Calculated properties

optB88-vdW run on triclinic Zn3Cd5Te8 (No. 1) (remark: doubtful: it includes the strain energy of another functional's geometry) finished: mixing energy relative to ZnTe and CdTe in the I4/m structure = 3.952 meV/atom